Simulation summary

Ca2Pt4CuSi3 (P-4m2), neutral Cu-on-Pt antisite (site 3 of 3), 30-atom cell | r2SCAN meta-GGA | average nearest-neighbor outward relaxation at the defect site: -0.119 Å | maximum host-atom displacement: 0.277 Å
Mn3Si (No. 225), Lu atom occupying a Mn lattice site (LuMn) (next to 8 Mn), 1-in-24 replacement | DFT (PBEsol) (remark: doubtful) | unit-cell parameter a: 5.628 Å | average bond length at the dopant site (8 nearest neighbors): 2.542 Å | atomic volume change ΔΩ/Ω_0: 3.459 %